First-principles data

RbBiCrCl6 (space group C2) | r²SCAN+U+rVV10 | net magnetization 0.44 Bohr magnetons per atom
Pb8MnFe2F24 (space group P21/c) | r²SCAN+U | net magnetization 0.14 Bohr magnetons per atom
Cs3Fe2Cl9 (space group P-3m1) | r²SCAN+U+rVV10 | net magnetization 0.00 Bohr magnetons per atom
Sc8Ta (space group I4/mmm) | r²SCAN | net magnetization 0.00 Bohr magnetons per atom
BaCu2Ge2O7 (space group Pnma) | r²SCAN | net magnetization 0.00 Bohr magnetons per atom
Fe4Ni15Rh (space group P4/mmm) | r²SCAN | net magnetization 1.23 Bohr magnetons per atom
YO (space group Pmmn) | r²SCAN | net magnetization 0.00 Bohr magnetons per atom
Co3Pt (space group I4/mmm) | r²SCAN | net magnetization 1.56 Bohr magnetons per atom
K3Zn2PtO6 (space group C2/m) | r²SCAN | net magnetization 0.08 Bohr magnetons per atom
Sr2NpPuO6 (space group P21/c) | r²SCAN+U | net magnetization 0.70 Bohr magnetons per atom
ordered K0.5Na0.5FeBr4 (space group P-3) | r²SCAN+U+rVV10 | net magnetization 0.00 Bohr magnetons per atom
VRhH (space group P4/mmm) | r²SCAN | net magnetization 0.00 Bohr magnetons per atom
NbFeNiIr (space group Pmmm) | r²SCAN | net magnetization 0.46 Bohr magnetons per atom
Sr2NiAuAs2 (space group P-6m2) | r²SCAN | net magnetization 0.00 Bohr magnetons per atom
Fe2Rh6B (space group Fm-3m) | r²SCAN | net magnetization 1.02 Bohr magnetons per atom
ThCr2Si2-type KNi2Se2 (space group I4/mmm) | r²SCAN | net magnetization 0.47 Bohr magnetons per atom